First-principles data

Formula  System  Theory  Remark  Result
reaction CCCC* → CCC* + C* on PtSi(011)  -  non-spin-polarized r²SCAN+rVV10//rev-vdW-DF2  the same calculation in rev-vdW-DF2 missed its lab check; these minima needn't be the lowest  forward energy barrier measured from the nearest reactant-side minimum along the reaction path 3.149 eV; E_TS − E(local minimum just after the TS) 0.691 eV
Σ5 (001) twist grain boundary in C11b WSi2  -  RPBE  not checked against measurements; a lower structure may exist; the cut leaves faces that lie above the crystal's plain ones  ideal work of separation 2.91 J/m2
N on O's site in amorphous In-Ga-Zn oxide (In:Ga:Zn = 5:1:6)  at an O site originally bonded to Zn at 1.97 Å, In at 2.05 Å, In at 2.12 Å, Zn at 2.33 Å  DFT (r2SCAN)  a learned potential made the glass; not checked against measurements, and a related check on crystals missed; a single hole may be bound too weakly; one site in one model  charge-state transition level (+/0) under the CBM 0.47 eV; charge-state transition level (0/−) under the CBM 0.41 eV; charge-state transition level (+/0) referenced to the VBM 0.64 eV; charge-state transition level (0/−) referenced to the VBM 0.70 eV
decomposition of surface-bound CH2CC to surface-bound CHCC and hydrogen adatom on Co(0001)  -  rev-vdW-DF2  -  carbon-hydrogen distance in the activated complex (bond being broken) 1.62 angstrom; ν‡ (magnitude of the imaginary frequency, fixed slab) 900 cm^-1; total net Bader charge of the adsorbed species in the TS geometry -0.99 e; zero-point energy contribution to the forward activation barrier -0.15 eV